compound	symmetry	case	functional	remark	maximum local spin moment [Bohr magnetons]
MnNiSe2O8	P-3m1	-	PBEsol+U	not the ground state	4.726
β-bismuth tantalate	-	C incorporated on the O sublattice (site 2 of 8), with 3.12% carbon	GGA-PBEsol	doubtful: two programs disagree under PBEsol	0.953
Ca4FeO5	I4/m	(001) slab, 9.4 Å slab	r2SCAN+rVV10	-	3.607
Cs2MnBr6	-	film with its surfaces parallel to the (111) planes, thickness: approx. 12 Å, indexing: ordered cell, substitution: Tl for outermost Cs	LDA	-	2.814
α-quartz silicon dioxide	P3_221	Nb incorporated on the Si sublattice, on 1 of 9 sublattice sites	GGA-PBEsol	doubtful: differences from other cells or methods may come from unequal k-meshes, smearings or other settings	0.428
Y2CrMnO6	P2_1/c	(010) slab, 11.3 Å slab	HSE	not the ground state	3.434
Cs6OTe2	P-3	Sb incorporated on the Te sublattice, on 1 of 6 sublattice sites	MVS	-	0.300
Rb2NiCl5	I4mm	(100) slab, 10.5 Å slab	r²SCAN	-	0.883
Ga6Al2P3As5	Pm	neutral Al-on-P antisite (site 1 of 3), 32-atom cell	WC	-	0.007
Ti2Fe2IrRhAl2	P-4m2	neutral Ir-on-Al antisite defect, 32-site supercell	GGA-PBEsol	-	0.520
ordered Ga0.5Al2.5N2P	Cm	Si incorporated on the P sublattice (site 2 of 2), on 1 of 8 sublattice sites	AK13	-	0.225
CsLiFeS2	Cmme	-	r2SCAN+rVV10	-	3.390
tetragonal ADA (H6AsNO4)	-	Si incorporated on the As sublattice, on 1 of 4 sublattice sites	r²SCAN	doubtful: the cell's symmetry or starting geometry may have kept it from a lower structure	0.193
MoGa2SbO8	Cmmm	-	r²SCAN	not the ground state; doubtful: two programs disagree under PBEsol	0.875
LaNiO3	C2/c	(010) slab, 5.4 Å slab	HISS	-	0.970
Al4CO4	Cmc21	Nb substituting for Al (site 3 of 3), 12.5% Nb	MS2	doubtful: differences from other cells or methods may come from unequal k-meshes, smearings or other settings	1.248